## RaCeCuS3 in Cmcm
r2SCAN+rVV10 results
net magnetization: 0.00 μB/atom

## Ir$_6$LaGe$_6$ in P6/mmm, no. 191
DFT (r2SCAN) results
absorptive part ε$_2$ of the interband dielectric function averaged from 800 to 2500 nm: 22

## BiTiZr$_4$ in C2/c, no. 15
DFT (r2SCAN) results
ε$_1$ at 633 nm: -0.34
ε$_2$ at 633 nm: 24

## TiNbPd in P4/nmm
DFT (r2SCAN) results
reflectance at 450 nm: 55 %
reflectance at 550 nm: 60 %
reflectance at 633 nm: 60 %
reflectance at 650 nm: 61 %

## Na$_2$Po$_5$ in C2/m, no. 12
r2SCAN+rVV10 results
C$_{abs}$/V of a small sphere in water (400–700 nm): 20 μm²/μm³
C$_{abs}$/V of a small sphere in water (700–1350 nm): 2.8 μm²/μm³

## OsScBa$_2$O$_6$ in Fm$\bar{3}$m, no. 225
DFT (r2SCAN) results
net magnetization: 0.00 μB/atom

## YAg4Al8 in I4/mmm
DFT (r2SCAN) results
L* value: 85
a*: 0.00
b* value: -2
chroma C*: 2

## Al$_3$GaZn$_4$La$_2$ in P$\bar{4}$m2, no. 115
DFT (r2SCAN) results
mean atoms-in-molecules (AIM) charge on La: 1.41 e
mean atoms-in-molecules (AIM) charge on Zn: -1.08 e
mean atoms-in-molecules (AIM) charge on Ga: -0.42 e
mean atoms-in-molecules (AIM) charge on Al: 0.63 e